DFT-r2SCAN gives an O atom (bonded to 1 In, 2 Ga and 1 Zn; 3.99 Å from the defect) at an O vacancy (charge 0; the missing O was bonded to 3 In and 1 Ga; nearest metals Ga at 1.6 Å, In at 1.8 Å, In at 2.6 Å, In at 2.7 Å and Ga at 3.2 Å) in a-InGaZnO (In:Ga:Zn = 1:4:1) (remark: not checked against measurements; a learned potential made the glass; with the core hole its sign may differ) a ΔE_B(O 1s, initial state) with respect to the pristine-film O average of 0.72 eV and an initial-state O 1s core-level shift (CLS) from the same atom's binding energy in the pristine structure of 0.03 eV. DFT-r2SCAN gives an O atom (of a hydroxyl; neighbours Ga at 1.96 Å (which has 5 O), Ga at 2.05 Å (6 O), Ga at 2.14 Å (5 O); H at 0.992 Å; 0.99 Å from the defect) at interstitial H (charge +1; as a hydroxyl; nearest metals Ga at 2.4 Å, Ga at 2.4 Å, Ga at 2.5 Å, Ga at 2.5 Å and Ga at 2.6 Å) in glassy Ga₂O₃ (remark: not checked against measurements; a learned potential made the glass; without the cell's charged background, about 0.2 eV higher per unit of positive charge; with the core hole its sign may differ) a ΔE_B(O 1s, initial state) with respect to the pristine-film O average of 0.70 eV and an initial-state O 1s core-level shift (CLS) from the same atom's binding energy in the pristine structure of 1.65 eV. DFT-r2SCAN gives an O atom (bonded to 2 Ga and 1 Zn; 2.19 Å from the defect) at an O vacancy with one H 3.0 Å away (charge -1; as H on metal; the missing O was bonded to 2 Ga and 2 Zn; the metals nearest to the vacant site are Ga at 1.1 Å, Ga at 1.7 Å, Zn at 2.5 Å, Ga at 3.2 Å and Zn at 3.4 Å) in gallium zinc oxide (amorphous, 2 Ga per 1 Zn) (remark: not checked against measurements; a learned potential made the glass; metals trap two of the electrons; includes a lasting rearrangement of the glass; without the cell's charged background, about 0.2 eV higher per unit of positive charge; with the core hole its sign may differ) a ΔE_B(O 1s, initial state) with respect to the pristine-film O average of -0.01 eV and an initial-state O 1s core-level shift (CLS) from the same atom's binding energy in the pristine structure of 0.27 eV. DFT-r2SCAN gives an O atom (bonded to 1 In and 2 Zn; 2.63 Å from the defect) at an O vacancy (charge +2; the missing O was bonded to 1 Ga and 3 Zn; nearest metals Zn at 2.1 Å, Zn at 2.3 Å, Ga at 2.9 Å, Zn at 2.9 Å and Zn at 3.4 Å) in a-InGaZnO (In:Ga:Zn = 1:1:2) (remark: not checked against measurements; a learned potential made the glass; without the cell's charged background, about 0.2 eV higher per unit of positive charge; with the core hole its sign may differ) a ΔE_B(O 1s, initial state) with respect to the pristine-film O average of -0.82 eV and an initial-state O 1s core-level shift (CLS) from the same atom's binding energy in the pristine structure of 0.09 eV. DFT-r2SCAN gives an O atom (bonded to 1 In and 3 Zn; to 1 In and 2 Zn without the defect; 2.55 Å from the defect) at an O vacancy holding one H (charge -1; as H on metal; the missing O was bonded to 1 In, 1 Ga and 2 Zn; nearest metals Zn at 1.5 Å, Ga at 1.7 Å, Zn at 2.0 Å, In at 2.6 Å and Ga at 3.5 Å) in a-InGaZnO (In:Ga:Zn = 1:3:6) (remark: not checked against measurements; a learned potential made the glass; metals trap two of the electrons, and in HSE06 such forms are almost never as stable as charge +1; without the cell's charged background, about 0.2 eV higher per unit of positive charge; with the core hole its sign may differ) a ΔE_B(O 1s, initial state) with respect to the pristine-film O average of -0.30 eV and an initial-state O 1s core-level shift (CLS) from the same atom's binding energy in the pristine structure of 0.38 eV. DFT-r2SCAN predicts that an O atom (bonded to 2 In and 2 Zn; 3.62 Å from the defect) at interstitial H (charge +1; as a hydroxyl; nearest metals In at 2.6 Å, In at 2.6 Å, In at 2.7 Å, Zn at 2.8 Å and Zn at 2.9 Å) in indium zinc oxide (amorphous, 2 In per 1 Zn) (remark: not checked against measurements; a learned potential made the glass; without the cell's charged background, about 0.2 eV higher per unit of positive charge; with the core hole its sign may differ) has a ΔE_B(O 1s, initial state) with respect to the pristine-film O average of 0.10 eV and an initial-state O 1s core-level shift (CLS) from the same atom's binding energy in the pristine structure of -0.02 eV. DFT-r2SCAN gives an O atom (bonded to 2 In and 2 Zn; 2.63 Å from the defect) at interstitial H (charge +1; as a hydroxyl; nearest metals Zn at 2.3 Å, Zn at 2.3 Å, Zn at 2.6 Å, Zn at 2.9 Å and In at 3.0 Å) in indium zinc oxide (amorphous, 1 In per 1 Zn) (remark: not checked against measurements; a learned potential made the glass; without the cell's charged background, about 0.2 eV higher per unit of positive charge; with the core hole its sign may differ) a ΔE_B(O 1s, initial state) with respect to the pristine-film O average of 0.08 eV and an initial-state O 1s core-level shift (CLS) from the same atom's binding energy in the pristine structure of -0.05 eV. DFT-r2SCAN predicts that an O atom (bonded to 2 In and 2 Zn; 3.73 Å from the defect) at an O vacancy holding one H (charge -1; as H on metal; the missing O was bonded to 4 In; nearest metals In at 2.0 Å, In at 2.2 Å, In at 2.3 Å, In at 2.4 Å and Zn at 3.3 Å) in indium zinc oxide (amorphous, 5 In per 1 Zn) (remark: not checked against measurements; a learned potential made the glass; it may ionize in a larger cell; metals trap two of the electrons, and in HSE06 such forms are almost never as stable as charge +1; without the cell's charged background, about 0.2 eV higher per unit of positive charge; with the core hole its sign may differ) has a ΔE_B(O 1s, initial state) with respect to the pristine-film O average of 0.04 eV and an initial-state O 1s core-level shift (CLS) from the same atom's binding energy in the pristine structure of 0.10 eV. DFT-r2SCAN gives an O atom (bonded to 1 In and 2 Ga; 3.43 Å from the defect) at interstitial H (charge -1; as H on metal; nearest metals Ga at 1.8 Å, In at 2.0 Å, In at 2.1 Å, Ga at 3.0 Å and Ga at 3.6 Å) in indium gallium oxide (amorphous, 1 In per 2 Ga) (remark: not checked against measurements; a learned potential made the glass; usually not the lowest form at this charge; without the cell's charged background, about 0.2 eV higher per unit of positive charge; with the core hole its sign may differ) a ΔE_B(O 1s, initial state) with respect to the pristine-film O average of -0.06 eV and an initial-state O 1s core-level shift (CLS) from the same atom's binding energy in the pristine structure of -0.01 eV. DFT-r2SCAN gives an O atom (bonded to 2 Ga and 1 Zn; 2.76 Å from the defect) at an O vacancy with one H 2.8 Å away (charge -1; as H on metal; the missing O was bonded to 2 Ga and 1 Zn; the metals nearest to the vacant site are Ga at 1.5 Å, Zn at 1.9 Å, Ga at 2.1 Å, Zn at 3.3 Å and Ga at 3.4 Å) in gallium zinc oxide (amorphous, 1 Ga per 1 Zn) (remark: not checked against measurements; a learned potential made the glass; metals trap two of the electrons; without the cell's charged background, about 0.2 eV higher per unit of positive charge; with the core hole its sign may differ) a ΔE_B(O 1s, initial state) with respect to the pristine-film O average of 0.09 eV and an initial-state O 1s core-level shift (CLS) from the same atom's binding energy in the pristine structure of -0.06 eV. DFT-r2SCAN predicts that an O atom (of a hydroxyl; neighbours Zn at 2.02 Å (which has 4 O), In at 2.19 Å (6 O), In at 2.35 Å (6 O); H at 0.990 Å; 0.99 Å from the defect) at interstitial H (charge +1; as a hydroxyl; nearest metals Zn at 2.3 Å, In at 2.6 Å, In at 2.6 Å, In at 2.6 Å and In at 3.0 Å) in amorphous In-Ga-Zn oxide (In:Ga:Zn = 3:1:1) (remark: not checked against measurements; a learned potential made the glass; the structure isn't a minimum in HSE06; includes a lasting rearrangement of the glass; without the cell's charged background, about 0.2 eV higher per unit of positive charge; with the core hole its sign may differ) has a ΔE_B(O 1s, initial state) with respect to the pristine-film O average of 1.28 eV and an initial-state O 1s core-level shift (CLS) from the same atom's binding energy in the pristine structure of 1.22 eV. DFT-r2SCAN gives an O atom (bonded to 2 In and 2 Zn; 3.04 Å from the defect) at an O vacancy holding one H (charge -1; as H on metal; the missing O was bonded to 1 In, 1 Ga and 1 Zn; nearest metals Ga at 1.5 Å, Zn at 1.9 Å, In at 2.0 Å, Zn at 3.4 Å and Zn at 3.7 Å) in a-InGaZnO (In:Ga:Zn = 2:1:2) (remark: not checked against measurements; a learned potential made the glass; it may ionize in a larger cell; metals trap two of the electrons, and in HSE06 such forms are almost never as stable as charge +1; without the cell's charged background, about 0.2 eV higher per unit of positive charge; with the core hole its sign may differ) a ΔE_B(O 1s, initial state) with respect to the pristine-film O average of 0.14 eV and an initial-state O 1s core-level shift (CLS) from the same atom's binding energy in the pristine structure of -0.01 eV.